First-principles data

C (space group Fmmm), sheet, 2 layers by rev-vdW-DF2 => energy of cleavage 0.4 J/m2